Simulation summary

| compound | space group | theory | result |
|---|---|---|---|
| tetragonal YSc2Ag | P4mm | DFT-r2SCAN | nearest neighbours (Sc–Ag) 2.91 Å; nearest neighbours (Y–Ag) 3.17 Å; nearest neighbours (Sc–Sc) 3.27 Å |
| orthorhombic Ta11W | Cmmm | DFT-r2SCAN | nearest neighbours (Ta–W) 2.81 Å; nearest neighbours (Ta–Ta) 2.83 Å |
| HfTaNb2 | P4/mmm | DFT-r2SCAN | nearest neighbours (Ta–Nb) 2.83 Å; nearest neighbours (Hf–Nb) 3.00 Å |
| hexagonal YIr6Si4 | P-6m2 | DFT-r2SCAN | nearest neighbours (Ir–Si) 2.39 Å; nearest neighbours (Y–Si) 3.05 Å |
| cubic ScMnRhPt | F-43m | DFT-r2SCAN | nearest neighbours (Mn–Rh) 2.74 Å; nearest neighbours (Sc–Pt) 2.74 Å; nearest neighbours (Sc–Rh) 2.74 Å |
| tetragonal RbKH2Br4 | I422 | r2SCAN+rVV10 | nearest neighbours (H–Br) 1.70 Å; nearest neighbours (K–Br) 3.45 Å; nearest neighbours (Rb–Br) 3.45 Å |
| Sc5Bi2As | Pnma | DFT-r2SCAN | nearest neighbours (Sc–As) 2.67 Å; nearest neighbours (Sc–Bi) 2.98 Å |
| orthorhombic Sr3AgF7 | Cmcm | DFT-r2SCAN | nearest neighbours (Ag–F) 2.30 Å; nearest neighbours (Sr–F) 2.40 Å |